Simulation summary

CaZn2Si2 in P63/mmc, No. 194 | HSE (remark: doubtful) | electronic DOS in a window of about ±0.2 eV centered on the Fermi energy 0.364 states/eV per atom
ordered Sn0.5Ge0.5 in P-6m2, No. 187, +1.5% uniaxial strain along [0001] | r²SCAN | electronic DOS in a window of about ±0.2 eV centered on the Fermi energy 0.027 states/eV per atom | energy relative to the unstrained structure 2.327 meV atom⁻¹ | σ (uniaxial, tension positive) 1.738 GPa
Ti4CSb2P in P-3m1, No. 164 | GGA-PBEsol | electronic DOS in a window of about ±0.2 eV centered on the Fermi energy 0.646 states/eV per atom | shear modulus (VRH average) 48.03 GPa | E_Hill 129.1 GPa | single-crystal elastic constant C11 169.9 GPa | single-crystal elastic constant C12 135.7 GPa | single-crystal elastic constant C13 102.8 GPa
W5Cu in P4/mmm, No. 123, on the lattice of Nb5Cu | TM | electronic DOS in a window of about ±0.2 eV centered on the Fermi energy 0.616 states/eV per atom
Ti6Ga2C in P4/mmm, No. 123 | GGA-PBEsol | electronic DOS in a window of about ±0.2 eV centered on the Fermi energy 1.019 states/eV per atom | shear modulus (VRH average) 81.80 GPa | E_Hill 205.9 GPa | single-crystal elastic constant C11 269.2 GPa | single-crystal elastic constant C12 82.16 GPa | single-crystal elastic constant C13 96.03 GPa
ZrNiCuZn in F-43m, No. 216, on the lattice of TiNiCuZn | r²SCAN+rVV10 | electronic DOS in a window of about ±0.2 eV centered on the Fermi energy 0.699 states/eV per atom | Fermi velocity averaged over the Fermi surface 3.569 10⁵ m/s | largest on-site spin moment 0.000 Bohr magnetons
LaRh2B2O in I4/mmm, No. 139, +3% shear strain between [110] and [001] | GGA-PBEsol | electronic DOS in a window of about ±0.2 eV centered on the Fermi energy 0.357 states/eV per atom | energy relative to the unstrained structure 3.265 meV atom⁻¹ | σ_shear 2.794 GPa
Au2Ag5 in C2/m | HSEsol+SOC | electronic DOS in a window of about ±0.2 eV centered on the Fermi energy 0.213 states/eV per atom
TaSi2 in P4/nmm, No. 129, on the lattice of TaGe2 | r²SCAN+SOC | electronic DOS in a window of about ±0.2 eV centered on the Fermi energy 0.398 states/eV per atom
YAuGa in P63/mmc, No. 194 | r²SCAN | electronic DOS in a window of about ±0.2 eV centered on the Fermi energy 0.416 states/eV per atom
SrCu2O3 in Cmmm, No. 65 | r²SCAN | electronic DOS in a window of about ±0.2 eV centered on the Fermi energy 0.304 states/eV per atom
BaIrRhO6 in P312, No. 149, -1% uniaxial strain along [0001] | GGA-PBEsol | electronic DOS in a window of about ±0.2 eV centered on the Fermi energy 0.653 states/eV per atom | energy relative to the unstrained structure 0.349 meV atom⁻¹ | σ (uniaxial, tension positive) -0.752 GPa
ordered Ge0.5Si0.5NbSb in P-4m2, No. 115 | GGA-PBEsol | electronic DOS in a window of about ±0.2 eV centered on the Fermi energy 0.202 states/eV per atom | shear modulus (VRH average) 101.7 GPa | E_Hill 246.3 GPa | single-crystal elastic constant C11 251.4 GPa | single-crystal elastic constant C12 90.65 GPa | single-crystal elastic constant C13 80.18 GPa
Ca2GaSi3 in Pmm2 | r²SCAN+SOC | electronic DOS in a window of about ±0.2 eV centered on the Fermi energy 0.381 states/eV per atom
Ti2PtPdIn2 in P-6m2 | PBEsol+SOC | electronic DOS in a window of about ±0.2 eV centered on the Fermi energy 0.738 states/eV per atom
Ta2AgPdAl2 in C2/m, No. 12, on the lattice of Ta2CuPdAl2 | HSE | electronic DOS in a window of about ±0.2 eV centered on the Fermi energy 0.444 states/eV per atom
TiCu4Al in F-43m | rev-vdW-DF2 | electronic DOS in a window of about ±0.2 eV centered on the Fermi energy 0.968 states/eV per atom
VRuIrPt in Pmmm, No. 47 | WC | electronic DOS in a window of about ±0.2 eV centered on the Fermi energy 0.549 states/eV per atom | Fermi velocity averaged over the Fermi surface 4.739 10⁵ m/s
L12 Ni3Ge in Pm-3m, No. 221, -3% biaxial strain in the (111) plane | DFT-LDA (remark: doubtful: the average over energy may be far from the value at the Fermi level itself, and can even change the other way) | electronic DOS in a window of about ±0.2 eV centered on the Fermi energy 0.524 states/eV per atom
HfMnAu4 in P4/mmm, No. 123, at 16 GPa | HSE12s | electronic DOS in a window of about ±0.2 eV centered on the Fermi energy 0.247 states/eV per atom | degree of spin polarisation around E_F 18.28 % | largest on-site spin moment 4.522 Bohr magnetons
NbPt3 in P63/mmc, No. 194 | SCAN | electronic DOS in a window of about ±0.2 eV centered on the Fermi energy 0.632 states/eV per atom
VNi in P21/m, -1.6% uniaxial strain along [010] | HSE | electronic DOS in a window of about ±0.2 eV centered on the Fermi energy 0.775 states/eV per atom | Fermi velocity averaged over the Fermi surface 3.809 10⁵ m/s | energy relative to the unstrained structure 2.882 meV atom⁻¹ | σ (uniaxial, tension positive) -4.868 GPa
Cu5Sn in R32, No. 155 | GGA-PBEsol | electronic DOS in a window of about ±0.2 eV centered on the Fermi energy 0.285 states/eV per atom | unscreened plasma energy averaged over polarisation directions 6.711 eV | ω_p (basal plane) 6.804 eV | bare c-axis plasma frequency ω_p,c 6.522 eV | (ρλ)_avg over directions 9.941 10⁻¹⁶ Ω m² | in-plane ρλ product 9.306 10⁻¹⁶ Ω m²
Y2Ni2Te in P-6m2, No. 187 | r²SCAN | electronic DOS in a window of about ±0.2 eV centered on the Fermi energy 1.090 states/eV per atom | unscreened plasma energy averaged over polarisation directions 2.887 eV | ω_p (basal plane) 3.430 eV | (ρλ)_avg over directions 17.90 10⁻¹⁶ Ω m² | in-plane ρλ product 12.91 10⁻¹⁶ Ω m² | ρλ product along [001] 79.00 10⁻¹⁶ Ω m²
Al4NPSb2 in Pm | rSCAN | electronic DOS in a window of about ±0.2 eV centered on the Fermi energy 0.103 states/eV per atom
Zn5Cu4 in I4/mmm, at 16 GPa | GGA-PBEsol | electronic DOS in a window of about ±0.2 eV centered on the Fermi energy 0.209 states/eV per atom
BaRuAs in P4/nmm, No. 129 | r²SCAN | electronic DOS in a window of about ±0.2 eV centered on the Fermi energy 0.601 states/eV per atom
Ga3Al2N3Sb2 in R3m, No. 160 | TASK (remark: doubtful) | electronic DOS in a window of about ±0.2 eV centered on the Fermi energy 0.186 states/eV per atom
Zr2CoIr3In2 in C222, No. 21, +3% biaxial strain in the (010) plane | rev-vdW-DF2 | electronic DOS in a window of about ±0.2 eV centered on the Fermi energy 0.465 states/eV per atom | degree of spin polarisation around E_F 10.54 % | largest on-site spin moment 0.796 Bohr magnetons
hcp Ru, +1.5% uniaxial strain along [11-20] | rSCAN | electronic DOS in a window of about ±0.2 eV centered on the Fermi energy 0.777 states/eV per atom | Fermi velocity averaged over the Fermi surface 6.696 10⁵ m/s
LiCu2BiS4 in I-42m, No. 121, -0.75% biaxial strain in the (001) plane | DFT-LDA | electronic DOS in a window of about ±0.2 eV centered on the Fermi energy 0.458 states/eV per atom
Ca2O2Cl3 in C2/m, -3% uniaxial strain along [100] | r²SCAN | electronic DOS in a window of about ±0.2 eV centered on the Fermi energy 0.646 states/eV per atom